compound, symmetry, method, remark, formation energy [eV per atom]
Na4In3RhSe8, R-3m, HSE06 hybrid DFT, -, -0.91
HfSc5Ru8In2, P2/m, DFT (PBEsol), -, -0.43
IrPdGe2, Pmn21, r2SCAN meta-GGA, -, -0.41
Ca2Au2Zn, P4/mbm, MS0, doubtful: it includes the strain energy of another functional's geometry, -0.63
RaAgSF, P4/nmm, PET-MAD-S 1.6 (machine-learned potential), -, -2.21
Ti2Si5C7, R3m, r2SCAN meta-GGA, -, -0.27
NbPd, C2/m, PET-MAD-S 1.6 (machine-learned potential), -, -0.27
Pd2Au3Sn2, C2/m, PET-OMat-S (machine-learned potential), -, -0.26
CoCu3Sn6, P3m1, r2SCAN meta-GGA, -, 0.07
NaF3, R-3m, DFT (PBEsol), -, -1.41
CaGe3, I4/mmm, r2SCAN meta-GGA, -, -0.25
Ni3Fe3Cu2, Cmmm, PET-OMat-S (machine-learned potential), -, 0.03